Calculated properties

formula; symmetry; method; ΔH_f [eV per atom]; experimental value
YAcBi₂O₆; #146; DFT-r2SCAN; -2.46; -
PdTaF₆; #12; r2SCAN+rVV10; -2.79; -
Ca₂ScWO₆; #12; r2SCAN+U; -3.16; -
Y2NiPd; P21/m; DFT-r2SCAN; -0.63; -
BaCaLaBiO₆; #134; DFT-r2SCAN; -2.61; -
MnNi5Zn6; Immm; DFT-r2SCAN; -0.23; -
Ba₄AsCl₅; #71; r2SCAN+rVV10; -2.58; -
Sc₅RhIn₄; #123; DFT-r2SCAN; -0.65; -
EuNiPH; #129; DFT-r2SCAN; -0.91; -
diboron trioxide (B₂O₃); #19; DFT-r2SCAN; -2.48; B2O3 (phase not stated): formation enthalpy = -305.4 kcal/mol (298 K)
Mg₃In₁₁; #71; DFT-r2SCAN; -0.01; -
In₂GeTe; #122; r2SCAN+rVV10; -0.21; -